RPBE//rev-vdW-DF2 run on CHNH2_ads → CNH2_ads + H_ads on aluminum-terminated RuAl(100) finished: ETS − EIS, with the adsorbed reactant as initial state = 1.10 eV
optB88-vdW//rev-vdW-DF2 run on the reaction RuO(tmm)* → RuO* + tmm* on Ru(10-15), tmm: trimethylenemethane (remark: the same calculation in rev-vdW-DF2 missed its lab check) finished: ETS − EIS, with the adsorbed reactant as initial state = 0.62 eV
RPBE//rev-vdW-DF2 run on Al(C2H5)Cl* → Al(C2H5)* + Cl* step on the Al-terminated γ-TiAl(110) slab finished: ETS − EIS, with the adsorbed reactant as initial state = 0.16 eV
optB88-vdW//rev-vdW-DF2 run on Al(N(CH3)2)I2* → AlI2* + N(CH3)2* on the Al-terminated Al3Ti(110) surface (remark: the same calculation in rev-vdW-DF2 missed its lab check) finished: ETS − EIS, with the adsorbed reactant as initial state = 0.85 eV, transition-state energy relative to the gas-phase reactant = -1.85 eV
optB88-vdW//rev-vdW-DF2 run on the reaction MoO(OH)I2* → MoOI2* + OH* on Mo(321) (remark: the same calculation in rev-vdW-DF2 missed its lab check; a bond is so stretched that an adsorbate may be little more than its pieces; the barrier may be far too high, as the path may not begin at the reactant's lowest pose) finished: ETS − EIS, with the adsorbed reactant as initial state = 0.38 eV
r2SCAN+rVV10//rev-vdW-DF2 run on the reaction CCHCHC* → CHCHC* + C* on Al-terminated θ-CuAl2(001) (remark: the same calculation in rev-vdW-DF2 missed its lab check) finished: ETS − EIS, with the adsorbed reactant as initial state = 1.29 eV
r2SCAN+rVV10//rev-vdW-DF2 run on surface reaction Mo(NH)Br3(ads) → Mo(HBr)NBr2(ads) on Mo/N-terminated β-Mo2N(001) (remark: the same calculation in rev-vdW-DF2 missed its lab check; the program warned about an electronic state) finished: ETS − EIS, with the adsorbed reactant as initial state = 2.84 eV
rev-vdW-DF2 run on loss of one H atom from adsorbed C2H4 to the Al/Co-terminated CoAl(110) surface, leaving CH2CH* and H* (remark: this method missed its lab check) finished: ETS − EIS, with the adsorbed reactant as initial state = 0.30 eV, transition-state energy relative to the gas-phase reactant = -1.10 eV